DFT results

1. adsorbed N₂O on Rh(111) with preadsorbed O at 9.9 atoms/nm², 1.01 nm² cell: optB88-vdW//rev-vdW-DF2 (remark: the same calculation in rev-vdW-DF2 missed its lab check on clean surfaces; the search may have missed a lower arrangement of the layer; it binds differently on the clean surface) change in adsorption energy from the clean surface (positive if weaker) 0.27 eV
2. atomic O adsorbed on Ru(10-15) precovered with 1.2 dmbd per nm², 1.69 nm² cell, dmbd: 2,3-dimethylbutadiene: optB88-vdW//rev-vdW-DF2 (remark: the same calculation in rev-vdW-DF2 missed its lab check on clean surfaces; the clean surface's cell may differ in width) change in adsorption energy from the clean surface (positive if weaker) -0.09 eV
3. CH₃O adsorbed on Mo(110) with a precoverage of 2.9 (CH₃)₃CN nm⁻², 1.75 nm² cell: rev-vdW-DF2 (remark: this method missed its lab check on clean surfaces; the clean surface's cell may differ in width) change in adsorption energy from the clean surface (positive if weaker) 0.33 eV
4. Ni(dmap)2 adsorbed on Ni/Si-terminated NiSi(111) precovered with 2.6 N(CH3)2 per nm², 1.54 nm² cell, dmap: 1-dimethylamino-2-propoxide: optB88-vdW//rev-vdW-DF2 (remark: the same calculation in rev-vdW-DF2 missed its lab check on clean surfaces; the layer rearranges into a higher form than its reference, and a lower one may exist; an adsorbed state may be short-lived) change in adsorption energy from the clean surface (positive if weaker) 1.93 eV
5. NH₃ adsorbed on the (211) face of iridium already covered with 1.6 cyclopentadienyl ligands per square nanometer, 1.82 nm² cell: optB88-vdW//rev-vdW-DF2 (remark: the same calculation in rev-vdW-DF2 missed its lab check on clean surfaces; the clean surface's cell may differ in width) change in adsorption energy from the clean surface (positive if weaker) 0.27 eV
6. Si3H8 adsorbed on Si-terminated NbSi2(10-12) precovered with 7.8 CH3O per nm², 1.53 nm² cell: rev-vdW-DF2 (remark: this method missed its lab check on clean surfaces; the surface itself rearranges; an adsorbed state may be short-lived; it may split as it lands; it binds differently on the clean surface) change in adsorption energy from the clean surface (positive if weaker) 1.16 eV
7. SiH₃N(CH₃)₂ adsorbed on Si-terminated MnP-type RhSi(011) (axes b < a < c) precovered with 7.6 Cl per nm², 1.58 nm² cell: r2SCAN+rVV10//rev-vdW-DF2 (remark: the same calculation in rev-vdW-DF2 missed its lab check on clean surfaces; the layer rearranges into a higher form than its reference, and a lower one may exist; an adsorbed state may be short-lived; it may split as it lands) change in adsorption energy from the clean surface (positive if weaker) 0.85 eV